DFT results

Formula	Symmetry	System	Functional	Result	measured
Ga$_2$MgSi$_2$O$_8$	Cmce	-	r2SCAN	m*$_{DOS}$,e 0.36 m_0; electron effective mass in the lightest direction 0.35 m_0; largest principal value of the conduction-band effective mass tensor 0.38 m_0; CB to CB+1 separation ΔE at the CBM k-point 2.76 eV; m*$_{DOS}$,h 4.79 m_0; hole effective mass in the lightest direction 0.92 m_0	-
HgGaAlSe4	I-4	-	GW (G₀W₀@r2SCAN)	computed band gap E$_g$ 2.3 eV	-
Y2Sb2TeI	P4/nmm	-	PBE	volume 31 Å³/atom	-
ScOBr	Pmmn	-	vdW-DF3-opt2	E$_f$ -2.9 eV/atom	-
HfBaSb$_2$S$_6$	R3	-	r2SCAN	total magnetic moment per atom 0.0 μB per atom	-
V$_3$Sc$_2$K$_3$O$_{12}$	C2/c	-	r2SCAN	computed band gap E$_g$ 3.7 eV	-
barium disulfide	C2/c	-	HSE06, of the electrons alone, at long wavelengths	birefringence δ 0.282; refractive index 2.087	-
PdAsSe	P2$_1$3	-	r2SCAN	E$_f$ -0.4 eV/atom	-
phosphoryl nitride	P3$_2$	-	HSE06	computed band gap E$_g$ 7.1 eV	-
Rh$_2$Ru$_4$Ta$_3$B$_6$	P1	-	PBE	total magnetic moment per atom 0.0 μB per atom	-
zinc-blende BP	F-43m	-	HSE06	electronic contribution to the dielectric constant 8.35; frequency of the lowest Γ-point optical mode 843 cm-1; maximum zone-center phonon frequency with LO-TO splitting 847 cm-1	electronic permittivity 7.8 (300 K)
lithium monosilicide	P4/mmm	-	PBEsol	ρ(300 K) for 8 nm × 8 nm wire 9.0 μΩ-cm	-
Nb2MoSi2	P4/mbm	-	r2SCAN with the coupling to phonons	electronic heat capacity coefficient γ$_{el}$ (r2SCAN functional) 9.36 mJ/(mol K²)	-
Sr3Sc2O5Te	P4/mmm	-	r2SCAN+rVV10	E$_f$ -3.3 eV/atom	-
Al$_4$Si$_9$P$_3$	P$\bar{4}$m2	-	PBEsol	E$_f$ -0.2 eV/atom	-
lithium metavanadate	R3c	-	at 0 K, r2SCAN+rVV10	largest clamped electro-optic coefficient 19.52 pm/V; maximum n³r (clamped) 237.8 pm/V; clamped n³r/ε in the optimal direction (ε parallel to the applied field) 15.86 pm/V	-
NbZnNaO$_4$	P3	-	r2SCAN	calculated density 4.98 g/cm^3; cohesive energy per atom 5.26 eV/atom	-
zirconium(IV) selenide	R$\bar{3}$m	-	HSE06+D3	computed band gap E$_g$ 0.6 eV	ZrSe2 (P-3m1): optical gap 1.2 eV (nominal composition, actually Se-deficient, optical measurements)
Co$_3$MgSiB	P$\bar{6}$2m	nonmagnetic calculation	r2SCAN	calculated density 6.45 g/cm^3; cohesive energy per atom 4.75 eV/atom; N(E$_F$) 0.22 per eV per atom	-
BeKBO$_3$	C2/m	-	r2SCAN, of the electrons alone, at long wavelengths	birefringence δ 0.067; refractive index 1.562	-
Ge3Te2Br2	R-3m	-	r2SCAN+rVV10	calculated density 5.44 g/cm^3; decomposition energy (negative if stable) 60 meV per atom; cohesive energy per atom 3.10 eV/atom	-
Ba2CdWO6	I4/m	-	a calculation of effective masses (r2SCAN on HSE06's structure, without spin-orbit coupling)	energy separation between the VBM and the opposite-spin valence band edge 0.00 eV	-
KAu(IO3)4	P1	-	G₀W₀@r2SCAN (with r2SCAN's spin-orbit coupling added)	computed lowest direct energy gap at the G0W0 level including spin–orbit interaction 4.11 eV; computed difference between the direct and fundamental band gaps (G0W0+SOC) 0.02 eV	-
Cs2NaBiBr6	Fm-3m	-	r2SCAN+rVV10	effective hole mass m$_h$* along the direction of largest mass 2.35 m_0; energy separation to the next band at the valence band maximum 0.55 eV; minimum energy separation to the next conduction band for states near the CBM 0.91 eV; minimum energy spacing between the highest and second-highest valence bands near the band edge 0.21 eV; averaged effective mass of the heavier carrier type (electron or hole) 2.35 m_0; heavier-to-lighter carrier mean effective mass ratio 5.00	-